Computed values

With r2SCAN meta-GGA, we obtain for Ni at the Σ7 (0001) twist grain boundary in hcp Ru (substituting on the most compressed Ru site, one solute atom per 1.33 nm²) (remark: this method missed its lab check) a solute binding energy relative to a substitutional site in bulk Ru, negative if bound of -0.14 eV.